DFT results

Calculations on interstitial N at the coincidence interface of C54 TiSi2(001) with N-terminated wurtzite AlN(000-1) (a single solute atom per 0.79 nm², 4:9 in-plane cell ratio, misoriented by 0.1°, AlN strained 2.5%/1.9%, shortest axis taken as a and longest as c) with r²SCAN (remark: not checked against measurements; an idealized interface, with no sites tried inside the AlN; on the faces it's nearly two separate defects; the fracture surfaces are metastable; may depend strongly on the coverage; the conductor would break within itself first; includes a transfer of charge that parted faces wouldn't have) yield an E_seg^FS, interstitial solute from bulk TiSi₂ to the AlN fracture surface (negative = bound) of -0.90 eV.